When SrMgSSe in R3m, No. 160 is calculated with DFT (LDA) (remark: doubtful: it includes the strain energy of another functional's geometry), the formation enthalpy is -1.8 eV atom⁻¹. When stannite AZTS is calculated with PET-OMat-S (machine-learned potential), the formation enthalpy is -0.4 eV atom⁻¹.